DFT results

CaF2 in Pnma / PBEsol+D3(BJ) / m_e* 0.54 m_0